First-principles data

SnGe3 (space group R-3) | BLYP | density of states within about 0.2 eV of the Fermi energy 0.226 states/eV per atom
CaLaZnIn, (110) film, ≈8 Å thick, Ca → Eu substitution at the outermost Ca sites | PBEsol (remark: doubtful) | density of states within about 0.2 eV of the Fermi energy 0.872 states/eV per atom
SrCaAu2Zn2(11-20) slab (space group P-3m1), 9.0 Å slab | HSE12s | density of states within about 0.2 eV of the Fermi energy 0.489 states/eV per atom
ErCuPb (space group P63mc) | r²SCAN | density of states within about 0.2 eV of the Fermi energy 2.013 states/eV per atom | DOS spin polarization near EF -93.78 % | highest spin magnetic moment among all atomic sites 2.780 Bohr magnetons